Simulation summary

[r²SCAN] m-hafnium oxide, Ag_Hf, N↑ − N↓ equivalent to 1 μB at q = -2 and 0 μB at q = -3 (remark: the host also self-traps holes; such barriers missed their lab check, and real ones can be far lower): nonradiative hole capture barrier in the Marcus approximation, charge state -3 before capture = 0.43 eV